DFT results

crystal & symmetry & case & functional & unit-cell edge length a [angstrom] & unit cell dimension c [angstrom] & calculated density [g/cm^3] & average nearest-neighbour interatomic distance [angstrom] & average Co-site bond length (first coordination sphere) [angstrom] \\
\hline
Co4 Ge1 Sn1 & P-6m2 & at 7.5 GPa & r2SCAN & 4.057 & 4.996 & 9.956 & 2.365 & 2.592 \\